Computed values

RaIn2P2 (P6_3/mmc) / r²SCAN+rVV10, without spin-orbit coupling, at 300 K / density-of-states mass of the electrons 0.08 mₑ / density-of-states mass of the holes 0.20 mₑ
AsTeSe2 (P1) / a calculation of effective masses (r²SCAN on HSE06's structure, without spin-orbit coupling) / density-of-states mass of the electrons 2.70 mₑ / density-of-states mass of the holes 5.38 mₑ / mean hole mass 2.96 mₑ / electrons' least distance to the next band, among the states near their edge 0.17 eV / electron mass in the lightest direction 0.60 mₑ / electron mass in the heaviest direction 5.65 mₑ
olivine-type Cd2GeO4 (Pnma) / r²SCAN+rVV10 / density-of-states mass of the electrons 0.26 mₑ / density-of-states mass of the holes 4.10 mₑ / electrons' least distance to the next band, among the states near their edge 1.82 eV / electron mass in the lightest direction 0.25 mₑ / electron mass in the heaviest direction 0.28 mₑ / distance from the electrons' edge to the other spin's 0.00 eV; vs lab value: Cd2GeO4 (amorphous): electron mass = 0.33 m_e
Ca2Mg2As2O (C2/m) / r²SCAN / density-of-states mass of the electrons 0.68 mₑ / density-of-states mass of the holes 0.83 mₑ / electrons' least distance to the next band, among the states near their edge 0.55 eV / electron mass in the lightest direction 0.21 mₑ / electron mass in the heaviest direction 2.61 mₑ / distance from the electrons' edge to the other spin's 0.00 eV
CaCdF4 (I41/amd) / r²SCAN+rVV10 / density-of-states mass of the electrons 0.53 mₑ / density-of-states mass of the holes 8.51 mₑ / electrons' least distance to the next band, among the states near their edge 3.21 eV / electron mass in the lightest direction 0.53 mₑ / electron mass in the heaviest direction 0.54 mₑ / distance from the electrons' edge to the other spin's 0.00 eV
distorted perovskite SrHfS3 / r²SCAN / density-of-states mass of the electrons 1.03 mₑ / density-of-states mass of the holes 0.81 mₑ / electrons' least distance to the next band, among the states near their edge 0.00 eV / electron mass in the lightest direction 0.35 mₑ / electron mass in the heaviest direction 0.58 mₑ / distance from the electrons' edge to the other spin's 0.00 eV
Bi14WO24 (P1) / a calculation of effective masses (r²SCAN on HSE06's structure, without spin-orbit coupling) / density-of-states mass of the electrons 1.47 mₑ / density-of-states mass of the holes 8.15 mₑ / mean hole mass 8.32 mₑ / electrons' least distance to the next band, among the states near their edge 0.21 eV / electron mass in the lightest direction 0.89 mₑ / electron mass in the heaviest direction 1.93 mₑ
LuScO3 (P6_3cm) / r²SCAN / density-of-states mass of the electrons 4.07 mₑ / density-of-states mass of the holes 4.24 mₑ / electrons' least distance to the next band, among the states near their edge 0.00 eV / electron mass in the lightest direction 0.66 mₑ / distance from the electrons' edge to the other spin's 0.00 eV / electrons' distance to the next band at their edge 0.00 eV
alpha-Bi2O2(SeO3) / r²SCAN / density-of-states mass of the electrons 0.78 mₑ / density-of-states mass of the holes 3.87 mₑ / electrons' least distance to the next band, among the states near their edge 0.18 eV / electron mass in the lightest direction 0.46 mₑ / electron mass in the heaviest direction 1.26 mₑ / distance from the electrons' edge to the other spin's 0.00 eV
InSb3Se6 (P2_1/m) / r²SCAN+rVV10 / density-of-states mass of the electrons 0.66 mₑ / density-of-states mass of the holes 2.68 mₑ / electrons' least distance to the next band, among the states near their edge 0.35 eV / electron mass in the lightest direction 0.19 mₑ / electron mass in the heaviest direction 3.64 mₑ / distance from the electrons' edge to the other spin's 0.00 eV
CdGe2O5 (P-1) / r²SCAN+rVV10 / density-of-states mass of the electrons 0.27 mₑ / density-of-states mass of the holes 7.10 mₑ / electrons' least distance to the next band, among the states near their edge 3.38 eV / electron mass in the lightest direction 0.25 mₑ / electron mass in the heaviest direction 0.29 mₑ / distance from the electrons' edge to the other spin's 0.00 eV
K2TiHF7 (P2_1/m) / r²SCAN+U+rVV10, without spin-orbit coupling, at 300 K / density-of-states mass of the electrons 47.47 mₑ / density-of-states mass of the holes 21.02 mₑ